r2SCAN+rVV10 run on tungsten diselenide [P6_3/mmc], 2H polytype, in shear on (0001) along [1-100], other stresses relaxed finished: shear stress based on instantaneous area at a shear strain γ of 6.1% = 0.57 GPa, shear stress based on instantaneous area at a shear strain γ of 7% = 0.48 GPa, shear stress based on instantaneous area at a shear strain γ of 10.5% = -0.10 GPa
r²SCAN run on tantalum disilicide [P6_222], C40 structure, in shear on (0001) along [01-10], other stresses relaxed finished: shear stress based on instantaneous area at a shear strain γ of 18.8% = 21.9 GPa, shear stress based on instantaneous area at a shear strain γ of 19.2% = 21.9 GPa, shear stress based on instantaneous area at a shear strain γ of 20.1% = 21.4 GPa, shear stress based on instantaneous area at a shear strain γ of 21% = 20.6 GPa
RPBE run on Ti2N [P42/mnm], anti-rutile-type structure, in shear on (010) along [001], other stresses relaxed finished: shear stress based on instantaneous area at a shear strain γ of 18.4% = 19.3 GPa, shear stress based on instantaneous area at a shear strain γ of 19.2% = 18.2 GPa, shear stress based on instantaneous area at a shear strain γ of 21% = 17.9 GPa
RPBE run on gallium antimonide [F-43m], in shear on (001) along [110], other stresses relaxed finished: shear stress based on instantaneous area at a shear strain γ of 21% = 5.62 GPa, shear stress based on instantaneous area at a shear strain γ of 24.5% = 6.01 GPa, shear stress based on instantaneous area at a shear strain γ of 28% = 6.24 GPa, shear stress based on instantaneous area at a shear strain γ of 31.5% = 6.11 GPa
RPBE run on rhodium metal [Fm-3m], in shear on (110) along [1-10], other stresses relaxed (remark: past the first instability in r2SCAN) finished: shear stress based on instantaneous area at a shear strain γ of 17.5% = 15.7 GPa, shear stress based on instantaneous area at a shear strain γ of 21% = 16.8 GPa, shear stress based on instantaneous area at a shear strain γ of 22.5% = 16.9 GPa, shear stress based on instantaneous area at a shear strain γ of 24.5% = 16.7 GPa, shear stress based on instantaneous area at a shear strain γ of 28% = 14.5 GPa
GGA-PBEsol run on Ag3Sn [Pmmn], D0a structure, axes b < c < a, in shear on (010) along [100], other stresses relaxed finished: shear stress based on instantaneous area at a shear strain γ of 12% = 2.74 GPa, shear stress based on instantaneous area at a shear strain γ of 14% = 2.69 GPa, shear stress based on instantaneous area at a shear strain γ of 17.5% = 2.49 GPa
GGA-PBEsol run on Ni3Sn4 [C2/m], Ni3Sn4-type structure, axes b < c < a, β = 105°, in shear on (010) along [001], other stresses relaxed finished: shear stress based on instantaneous area at a shear strain γ of 21% = 8.32 GPa, shear stress based on instantaneous area at a shear strain γ of 22.8% = 8.23 GPa, shear stress based on instantaneous area at a shear strain γ of 24.5% = 7.94 GPa
RPBE run on silicon carbide [P6_3mc], 6H polytype, in shear on (10-10) along [-12-10], other stresses relaxed finished: shear stress based on instantaneous area at a shear strain γ of 1.4% = 2.62 GPa, shear stress based on instantaneous area at a shear strain γ of 3.5% = 6.50 GPa, shear stress based on instantaneous area at a shear strain γ of 7% = 12.7 GPa, shear stress based on instantaneous area at a shear strain γ of 10.5% = 18.5 GPa, shear stress based on instantaneous area at a shear strain γ of 14% = 23.6 GPa, shear stress based on instantaneous area at a shear strain γ of 17.5% = 27.8 GPa
GGA-PBEsol run on niobium mononitride [Fm-3m], in shear on (111) along [1-10], other stresses relaxed (remark: in r2SCAN the structure is unstable, or nearly so, even before it's strained) finished: shear stress based on instantaneous area at a shear strain γ of 12.2% = 13.1 GPa, shear stress based on instantaneous area at a shear strain γ of 14% = 13.5 GPa
r²SCAN run on CdS [F-43m], in shear on (111) along [1-10], other stresses relaxed finished: shear stress based on instantaneous area at a shear strain γ of 21% = 1.87 GPa, shear stress based on instantaneous area at a shear strain γ of 24.5% = 2.02 GPa, shear stress based on instantaneous area at a shear strain γ of 28% = 2.15 GPa, shear stress based on instantaneous area at a shear strain γ of 31.5% = 2.26 GPa, shear stress based on instantaneous area at a shear strain γ of 35% = 2.29 GPa, shear stress based on instantaneous area at a shear strain γ of 36.8% = 2.25 GPa
r²SCAN run on indium(III) phosphide [F-43m], ordered alloy with Si substituting for 1 of 8 In atoms, neutral In7SiP8 cell of symmetry F-43m, in shear on (111) along [11-2], other stresses relaxed finished: shear stress based on instantaneous area at a shear strain γ of 1.4% = 0.24 GPa, shear stress based on instantaneous area at a shear strain γ of 3.5% = 0.57 GPa, shear stress based on instantaneous area at a shear strain γ of 7% = 1.00 GPa, shear stress based on instantaneous area at a shear strain γ of 10.5% = 1.40 GPa, shear stress based on instantaneous area at a shear strain γ of 14% = 1.87 GPa, shear stress based on instantaneous area at a shear strain γ of 17.5% = 2.32 GPa
r²SCAN run on palladium monosilicide [Pnma], MnP-type structure, axes b < a < c, in shear on (010) along [100], other stresses relaxed finished: shear stress based on instantaneous area at a shear strain γ of 1.4% = 1.14 GPa, shear stress based on instantaneous area at a shear strain γ of 3.5% = 2.81 GPa, shear stress based on instantaneous area at a shear strain γ of 7% = 5.31 GPa, shear stress based on instantaneous area at a shear strain γ of 10.5% = 7.25 GPa, shear stress based on instantaneous area at a shear strain γ of 14% = 8.47 GPa, shear stress based on instantaneous area at a shear strain γ of 17.5% = 8.95 GPa